Simulation summary

ωB97M-V//r2SCAN+rVV10 run on LaF3(0001) facet, reaction La(OCH3)* + F* + CH3OH(g) → La(OCH3)2* + HF(g) at a top La atom (originally bonded to 9 F), cell area 1.33 nm² (remark: not checked against measurements) finished: energy of reaction for ligand uptake = 0.51 eV
scalar-relativistic MP2 run on nickel–osmium neutral-atom pair in isolation, lowest-lying state found, central collision (b = 0), energy in the centre-of-mass frame (remark: not checked against measurements; lacks spin-orbit coupling, which matters here; less sure, as one determinant describes the pair poorly) finished: distance of closest approach at 1 eV = 1.677 angstrom, distance of closest approach at 3 eV = 1.633 angstrom
r2SCAN run on Σ25[001](430) STGB in BCC Nb (remark: not checked against measurements) finished: bulk cleavage energy on the grain boundary planes = 4.61 J/m^2
PBEsol run on titanium disilicide (TiSi2) (Fddd, No. 70), randomly placed C atoms on Si sites, Si-site fraction 4%, overall site fraction 2.9/100 finished: typical nearest-neighbor distance d(C–C) = 4.68 angstrom, typical nearest-neighbor distance from C to Ti = 2.29 angstrom, typical nearest-neighbor distance from C to Si = 2.09 angstrom, typical nearest-neighbor distance d(Ti–Ti) = 3.13 angstrom, typical nearest-neighbor distance from Ti to Si = 2.52 angstrom, typical nearest-neighbor distance d(Si–Si) = 2.50 angstrom
ωB97M(2) with measured sublimation enthalpies run on reaction MoO2I2(g) + 2/3 NH3(g) → Mo(s) + 1/3 N2(g) + O2(g) + 2 HI(g) (remark: the same calculation in ωB97M-V missed its lab check) finished: 298 K reaction enthalpy = 5.25 eV
r2SCAN+rVV10 run on α-cristobalite SiO2(101) with mixed OSiMe3/OH termination (2.4 and 2.4 nm⁻², respectively), etch step (*O)Si(CH3)3 + HF(g) + H2O(g) → (*O)SiF(CH3)2 + CH4(g) + H2O(g) (HF replacing CH3, with H2O as the proton's relay), cell area 1.63 nm² finished: lower bound on the imaginary-mode wavenumber of the transition state = 935 1/cm
ωB97M-V/C-PCM//B3LYP-D4 run on the aqueous cleavage of the Zr-O bond of Zr(OH)3-OZr(OH)3 (a cluster model of ZrO2) by HF2⁻, 3 further explicit waters, etchant at 1 mol/L, a path on which the metal first binds the new group (remark: this method missed its lab check; includes the metal's uptake of water; the metal may hold too few waters; forms with a further bridge, which can be much lower, were left out) finished: G(reactant complex) − G(separated reactants) at 25 °C = -43.4 kJ mol⁻¹, first transition-state free energy referenced to the reactants at infinite separation (zirconium–fluorine bond formation, 25 °C) = -41.5 kJ mol⁻¹, free energy of intermediate 1 (bond not yet cleaved, new ligand other than water bound to the metal) at 25 °C with respect to the separated reactants = -131.4 kJ mol⁻¹, Gibbs free energy of TS2 (Zr–F bond formation) relative to the separated reactants at 25 °C = -89.4 kJ mol⁻¹, ΔG(separated reactants → Int2) at 25 °C, with the bond still intact and a new ligand other than water on the metal = -170.7 kJ mol⁻¹, free energy of the third transition state (2 hydrogen transfers) relative to the isolated reactants at 25 °C = -120.8 kJ mol⁻¹
r2SCAN+rVV10 run on coherently strained Zn film on a WSe2 monolayer finished: biaxial misfit strain relative to the film's own hcp (0001) plane (tensile positive) = 27.2 %, lattice mismatch strain of the film against fcc (111) at the same volume per atom (positive if the film is stretched) = 21.3 %